First-principles data

crystal & system & theory & remark & Al Bader charge (ground state) [e] & QTAIM charge of Al in the presence of the core hole, including the hole's charge [e] & Bader electron gain ΔN of the adsorbate in response to core ionization (overestimates the transferred charge) \\
\hline
a-Al$_{2}$O$_{3}$ (7.2 OH/nm²) & Al atom (bonded to 3 C, and to O of the surface) of intact adsorbed AlEt3, at a coverage of 0.90/nm² & r2SCAN on r2SCAN+rVV10 geometries & one small patch, and a learned potential made the glass; the surface is metastable, as it has a lower form & 2.31 & 2.38 & 0.14 \\